| Crystal | Space group | Theory | Remark | Result |
|---|---|---|---|---|
| AgBaBiTe3 | P2_1/m, No. 11 | r²SCAN | doubtful | hole effective mass (harmonic mean over directions) 0.679 mₑ |
| dolomite-type C2MgO6Sr | - | r²SCAN | doubtful | hole effective mass (harmonic mean over directions) 3.939 mₑ |
| SSc2Se2 | Immm, No. 71 | SCAN | - | hole effective mass (harmonic mean over directions) 0.332 mₑ |
| Sc2Se3 | R-3c | r²SCAN | - | hole effective mass (harmonic mean over directions) 0.339 mₑ; G_H 33.24 GPa; E_Hill 86.42 GPa; elastic constant C11 109.8 GPa; elastic constant C12 50.82 GPa |
| AgBeCuS4Si | I-4, No. 82 | r2SCAN+D3(BJ) | - | hole effective mass (harmonic mean over directions) 0.603 mₑ; frequency of the highest optical mode at Γ in the computed cell 576.7 cm-1 |
| InAlB2N4 | I-42m | r²SCAN | doubtful | hole effective mass (harmonic mean over directions) 0.621 mₑ |
| Ba2Ag2Se3 | C2/m | r2SCAN+D3(BJ)-ATM | - | hole effective mass (harmonic mean over directions) 0.522 mₑ |
| BaCdCl2O2Pb | Cm, No. 8 | mBJ | - | hole effective mass (harmonic mean over directions) 2.646 mₑ |
| ordered Mg0.5Cd0.25Zn0.25Se | R3m, No. 160 | PBEsol | doubtful: the gap is so narrow that the bands may be inverted | hole effective mass (harmonic mean over directions) 0.545 mₑ |
| Pb5Se6Sr | C2/m, No. 12 | r2SCAN+SOC | - | hole effective mass (harmonic mean over directions) 0.242 mₑ |
| CsLi2Sb | Pmmn | LDA | doubtful | hole effective mass (harmonic mean over directions) 0.338 mₑ |
| Cl3Cs2FKRb | Pm, No. 6 | PBEsol | doubtful | hole effective mass (harmonic mean over directions) 2.598 mₑ |